{"compound": "ZnCoNiO₄", "space_group": "Imma", "method": "r2SCAN", "remark": "doubtful: it includes the strain energy of another functional's geometry", "formation enthalpy [eV atom⁻¹]": -1.38}